## Si(001)-(2×1), bare except at the reaction site, reaction SiH2Cl* → SiH2* + Cl* (decomposition of an adsorbed fragment; the group's Cl moves to a surface Si atom that is three or more bonds from its site, and its Si atom bonds to a surface Si atom that is two bonds from its site) at the two atoms of one dimer (Si-SiH2Cl and Si-Cl), surface cell area 2.36 nm²
RPBE//r²SCAN+rVV10 results
remark: not checked against measurements; a state with two lone dangling bonds may have a lower, spin-polarized form
reaction energy: -0.28 eV

## unsupported (010) nanosheet comprising 4 cationic layers of orthorhombic Pca21-ZrO$_2$, polar along c, each face carrying 2 × 2 F in place of 2 O per 27 Å²
one-shot HSE06 on r²SCAN+rVV10 orbitals and geometries results
remark: not checked against measurements
energy of the crystal that it was cut from relative to the bulk monoclinic (P21/c) phase: 62.4 meV per cation

## nitrogen-on-oxygen substitutional defect in amorphous indium-gallium-zinc oxide (In:Ga:Zn molar ratio of 1:1:2), O site, original bond lengths In–O 2.04 Å, Zn–O 2.07 Å, Zn–O 2.10 Å, In–O 2.17 Å
HSE06 (relaxed in HSE06) results
remark: a learned potential made the glass; not checked against measurements, and a related check on crystals missed; one site in one model
effective correlation energy U: -0.41 eV

## InGaZnO4 in P2/m, W on In's site next to a vacancy of Ga, Ga and Zn ordered in rows, charge +1, spin 1/2, on the In site with 6 O at a mean 2.19 Å, about C1 symmetry, nucleus: Zn with 4 O at 1.94 to 2.00 Å, 1.97 Å from the atom with the most spin
hybrid DFT (HSE06) results
remark: not fully relaxed; the isotropic part lacks core polarization
isotropic ⁶⁷Zn hyperfine coupling a: -17.3 MHz
axial ⁶⁷Zn hyperfine coupling b (A∥ = a + 2b): -1.95 MHz

## N in the Σ7 (0001) twist grain boundary of HCP Ru, lowest-energy site, one solute atom per 1.33 nm²
DFT (r2SCAN) results
shortest N-Ru distance from the solute: 1.96 Å
Bader charge of the N solute: -1.09 e
Voronoi volume of the N solute: 9.1 Å³

## gas-phase reaction B(NEtMe)3 → B(NHMe)(NEtMe)2 + C2H4
ωB97M-V//PBE0-D3(BJ) results
remark: not checked against measurements
reaction enthalpy at 298 K: 76.2 kJ/mol
Gibbs energy of reaction at 298 K and 1 bar: 22 kJ/mol
Gibbs energy of reaction at 500 K and 1 bar: -16 kJ/mol
Gibbs energy of reaction at 700 K and 1 bar: -54 kJ/mol

## 4H-SiC, Ti$_{i}$ center, net magnetization 3 μB (q = +1), 2 μB (q = 0)
DD-r²SCAN results
remark: the spin is unsure
mass-weighted displacement ΔQ between the charge states (+1/0): 0.77 amu^½ Å
largest displacement of an atom between the charge states (+1/0): 0.07 Å

## amorphous In-Ga-Zn oxide (In:Ga:Zn = 1:3:2), In atom (with a share of the trapped electrons; neighbours O at 2.09, 2.17, 2.25 and 2.40 Å; nearest metal Zn at 2.67 Å; 3.27 Å from the defect) at interstitial H (charge -1; as a hydroxyl; nearest metals Ga at 2.4 Å, Zn at 2.6 Å, In at 2.9 Å, Zn at 3.0 Å and Zn at 3.0 Å)
HSE06 ΔSCF on r²SCAN geometries results
remark: not checked against measurements; a learned potential made the glass; metals trap two of the electrons, and in HSE06 such forms are almost never as stable as charge +1; includes a lasting rearrangement of the glass; without the cell's charged background, about 0.2 eV higher per unit of positive charge
core-level In 3d binding-energy shift (relative to its element's mean in the defect-free film): -0.69 eV

## tetragonal polymorph of ZrO$_2$ (P42/nmc) with silicon replacing 6.25% of the host cations, in-plane cell vectors of the polar phase's (111) plane scaled by +1% biaxial strain, own orientation of lowest energy, one special quasi-random Zr$_{30}$Si$_2$O$_{64}$ cell
r²SCAN+rVV10 results
remark: the tetragonal cell is distorted, and is tetragonal only on average
mean Bader charge of Si: 3.30 e
mean Bader charge of Zr: 2.70 e
mean Bader charge of O: -1.37 e

## the aqueous half-reaction [MoOF3(HF)(H2O)] + e⁻ ⇌ [MoF4(OH)(H2O)]⁻
r²SCAN-D4/SMD//B3LYP-D4 with no outer waters and a literature proton hydration energy results
remark: the same calculation in ωB97M-V/SMD missed its lab check; the method's mean absolute error on like measurements is 0.26 V
standard reduction potential vs SHE: -0.01 V

## Mo(NH$_2$)F$_6$(ads) on β-Mo$_2$N(001) (Mo/N-term.)
rev-vdW-DF2 results
shortest bond from adsorbate F to surface Mo: 2.04 Å
shortest bond from adsorbate N to surface Mo: 2.16 Å
longest Mo-F bond length within the adsorbate: 2.17 Å
Mo-N bond length within the adsorbate: 2.23 Å

## H⁻ production by DEA to gas-phase SiHClBrI with SiClBrI as the neutral fragment
ωB97M-V//ωB97X-D3(BJ) results
remark: not checked against measurements
thermochemical threshold energy at 0 K: 2.97 eV

## AbC BcA-stacked parallel SnSe$_2$ bilayer, site order: bottom to top, uppercase = anion
DFT (LDA) results
remark: not checked against measurements
calculated band gap: 0.33 eV

## decomposition of adsorbed Rh(cyclo[C(CHCH$_3$)CHCHCHCH])(1,3-cyclohexadiene) to adsorbed Rh(1,3-cyclohexadiene) and adsorbed cyclo[C(CHCH$_3$)CHCHCHCH] on the (211) surface of rhodium, chd: 1,3-cyclohexadiene
rev-vdW-DF2 results
remark: this method puts whole depositions too far uphill
reaction energy (each species adsorbed separately): -0.63 eV

## gaseous AlCl2(PH3), name: dichloro(phosphine)aluminium
CCSD(T)//ωB97X-D3(BJ) results
remark: not checked against measurements
vertical ionization energy: 7.40 eV
adiabatic ionization energy: 6.24 eV
vertical electron affinity: 1.07 eV
adiabatic electron affinity (the anion is in loosely held pieces): 1.99 eV
anion vertical detachment energy (the anion is in loosely held pieces): 3.04 eV

## Ca-Si co-doped wurtzite AlN with 16.7% Ca and 16.7% Si on the cation sites, (0001) monodomain film, in-plane biaxial strain -1%, a single quasi-random Al$_{32}$Ca$_8$Si$_8$N$_{48}$ configuration
DFT (LDA) results
remark: not checked against measurements
elastic constant C11: 320 GPa
elastic constant C12: 143 GPa
elastic constant C13: 110 GPa
elastic constant C33: 310 GPa
elastic constant C44: 85 GPa